compound & system & theory & remark & log10 of the ratio of the uptake rate on Cu(111) to that on SiO$_2$ at 150 °C & log10 of the ratio of the uptake rate on Cu(111) to that on SiO$_2$ at 250 °C \\
\hline
bare Cu(111) vs. a-SiO$_2$ (4.1 OH/nm²) & initial uptake of Hf(NO3)4 after the inhibitor (dimethylamino)trimethylsilane (100 Pa; a full layer wherever it stays), P$_{prec}$ = 10 Pa & transition-state theory on r2SCAN+rVV10 (no better than guessing on published processes) & this method missed its lab check on sticking probabilities; first steps on ideal surfaces, not a film's selectivity; one patch of a glass that a learned potential made; the slab has a lower form; this approach missed its lab check on selectivity; uptake on Cu(111) may be too high; uptake on SiO2 may be too high & 21.2 & 18.4 \\